DFT results

Task: estimate the r²SCAN result for interstitial H in amorphous In-Sn oxide (In:Sn = 5:1) (mean over sites) (remark: a learned potential made the glass; probably too shallow; leaves out levels buried in the valence band, so may be too shallow).
Answer: E_KS(H, occupied) − E_C at charge state -1 -0.69 eV